## amorphous SiO$_{2}$ with 4.1×10¹⁴ OH/cm², reaction O-H* + Hf(MeCp)2Me2 → O-Hf(MeCp)2Me* + CH4 (Hf(MeCp)2Me2 = dimethylbis(methylcyclopentadienyl)hafnium) at a full inhibitor layer of bis(dimethylamino)dimethylsilane (bound by SiMe2(NMe2)2 + H* → SiC4H12N* + C2H7N; 2.1 per nm²), less one molecule per cell,, 10 Pa gas pressure, 1.45 nm² cell
transition-state theory on ωB97M-V//r²SCAN+rVV10 results
remark: not checked against measurements; one patch of a glass that a learned potential made; the reference layer relaxed to a lower form; the slab has a lower form; with estimated vibrations
Arrhenius activation energy of the surface reaction starting from the adsorbed state at 250 °C: 0.89 eV
log k (base 10, k in s⁻¹) for the surface reaction from the adsorbed state at 250 °C: 3.3
log10 of the reverse rate constant in s⁻¹ at 250 °C: -10.3
log10 γ (γ = reaction probability per collision) at 250 °C: -6.1

## a-Si$_{3}$N$_{4}$ slab terminated by NH$_{2}$ (4.3 nm⁻²) and NH (4.3 nm⁻²), reaction Ru(PhEt)(Et-chd) → Ru(PhEt)* + Et-chd (Ru(PhEt)(Et-chd) = (1-ethyl-1,4-cyclohexadiene)(ethylbenzene)ruthenium) at a full inhibitor layer of butanal (bound by butanal → C4H8O*; 0.9 per nm²), 10 Pa gas pressure, 1.16 nm² cell
transition-state theory on r²SCAN+rVV10 results
remark: not checked against measurements; from a constrained structure, not a true saddle; its edge-sharing tetrahedra may be unusually reactive; one patch of a glass that a learned potential made; the slab has a lower form; with estimated vibrations
Arrhenius activation energy of the surface reaction starting from the adsorbed state at 250 °C: 1.75 eV
lg(A/s⁻¹) for the forward reaction of the adsorbed reactant, T = 250 °C: 16.0
log k (base 10, k in s⁻¹) for the surface reaction from the adsorbed state at 250 °C: -0.9
log10 γ (γ = reaction probability per collision) at 250 °C: -17.5

## amorphous HfO2 with 6.7 F per nm², reaction F* + SiMe3(NMe2) → NMe2* + SiMe3F (SiMe3(NMe2) = (dimethylamino)trimethylsilane), 1.19 nm² cell, gas at 10 Pa
transition-state theory on HSE06-D3(BJ)//r²SCAN+rVV10 results
remark: r2SCAN+rVV10 missed its lab check on sticking probabilities; one patch of a glass that a learned potential made; the slab has a lower form
Arrhenius activation energy of the surface reaction starting from the adsorbed state at 250 °C: 1.75 eV
log k (base 10, k in s⁻¹) for the surface reaction from the adsorbed state at 250 °C: -4.0
log10 of the reverse rate constant in s⁻¹ at 250 °C: 5.3
log10 γ (γ = reaction probability per collision) at 250 °C: -8.7

## TiN(111) + 1 ML O (next-layer N sites) + 1/3 ML H (on O), reaction O-H* + Ru(tmm)(CO)3 → O-Ru(CO)3(tmm·H)* (Ru(tmm)(CO)3 = tricarbonyl(trimethylenemethane)ruthenium), 10 Pa gas pressure, 0.93 nm² cell
transition-state theory on r²SCAN+rVV10 results
remark: this method missed its lab check on sticking probabilities; a structure isn't fully relaxed; the saddle may be that of another motion
Arrhenius activation energy of the surface reaction starting from the adsorbed state at 250 °C: 1.53 eV
lg(A/s⁻¹) for the forward reaction of the adsorbed reactant, T = 250 °C: 12.9
log k (base 10, k in s⁻¹) for the surface reaction from the adsorbed state at 250 °C: -1.8
log10 of the reverse rate constant in s⁻¹ at 250 °C: -0.8
log10 of the forward turnover frequency in s⁻¹ at 250 °C, neglecting the reverse reaction: -8.9

## clean ruthenium (0001) surface, reaction [C4H10O3P]H* + HfCl4 → [C4H10O3P]HfCl3* + HCl at a full inhibitor layer of butylphosphonic acid (bound by BuPO3H2 → PC4H10O3* + ½ H2; 5.7 per nm²), 10 Pa gas pressure, 1.57 nm² cell
transition-state theory on optB88-vdW//r²SCAN+rVV10 results
remark: not checked against measurements; a higher saddle may lie on the way; an unconfirmed saddle; the reference layer relaxed to a lower form; with estimated vibrations
Arrhenius activation energy of the surface reaction starting from the adsorbed state at 250 °C: 1.36 eV
log k (base 10, k in s⁻¹) for the surface reaction from the adsorbed state at 250 °C: -1.1
log10 γ (γ = reaction probability per collision) at 250 °C: -15.7

## clean tungsten (110) surface, reaction butanal → C4H7O* + H* (by C-H scission), 10 Pa gas pressure, 1.13 nm² cell
transition-state theory on optB88-vdW//r²SCAN+rVV10 results
remark: r2SCAN+rVV10 missed its lab check on sticking probabilities
Arrhenius activation energy of the surface reaction starting from the adsorbed state at 250 °C: 0.27 eV
log k (base 10, k in s⁻¹) for the surface reaction from the adsorbed state at 250 °C: 10.6
log10 of the reverse rate constant in s⁻¹ at 250 °C: 6.7
log10 γ (γ = reaction probability per collision) at 250 °C: 0.0

## amorphous Al$_{2}$O$_{3}$ with 7.2×10¹⁴ OH/cm², reaction O-H* + hexyne → O-(hexyne·H)* (hexyne = 3-hexyne), 10 Pa gas pressure, 1.11 nm² cell
transition-state theory on r²SCAN+rVV10 results
remark: this method missed its lab check on sticking probabilities; a lower path may exist; includes a surface proton's move; one patch of a glass that a learned potential made; the slab has a lower form
Arrhenius activation energy of the surface reaction starting from the adsorbed state at 250 °C: 1.62 eV
lg(A/s⁻¹) for the forward reaction of the adsorbed reactant, T = 250 °C: 11.1
log k (base 10, k in s⁻¹) for the surface reaction from the adsorbed state at 250 °C: -4.5
log10 of the reverse rate constant in s⁻¹ at 250 °C: -0.3
log10 of the forward turnover frequency in s⁻¹ at 250 °C, neglecting the reverse reaction: -10.0

## bare Mo(110), reaction MoCl5 → MoCl4* + Cl* at a full inhibitor layer of pivalic acid (bound by tBuCOOH → C5H9O* + O* + ½ H2; 2.6 per nm²), 1.54 nm² cell, gas at 10 Pa
transition-state theory on rev-vdW-DF2//r²SCAN+rVV10 results
remark: not checked against measurements; from a constrained structure, not a true saddle; the adsorbed precursor is ionized, so this holds only at about one per cell; the inhibitors move aside, over an unknown barrier; the top may be a constrained point on the way into the layer; with estimated vibrations
Arrhenius activation energy of the surface reaction starting from the adsorbed state at 400 °C: 0.32 eV
log k (base 10, k in s⁻¹) for the surface reaction from the adsorbed state at 400 °C: 9.8
log10 of the forward turnover frequency in s⁻¹ at 400 °C, neglecting the reverse reaction: 2.0